Computed values

Task: estimate the HSE06 result for Li2TbYTe4 (P2/m) (remark: 4f levels left out).
Answer: computed direct gap Eg^dir 1.01 eV and computed energy gap including spin-orbit interaction 0.75 eV

Q: What does HSE06 give for Cs2SnO3 (Cmcm)?
A: The computed direct gap Eg^dir is 4.22 eV, the computed energy gap including spin-orbit interaction is 4.21 eV, the density is 5.57 g/cm^3 and the formation energy with respect to competing phases is -36 meV per atom.

Q: What does HSE06 give for ZnAl2S4 (Fd-3m)?
A: The computed direct gap Eg^dir is 3.46 eV.

Q: What does r2SCAN give for KAgMgSnO4 (P2_1/m)?
A: The computed direct gap Eg^dir is 1.91 eV.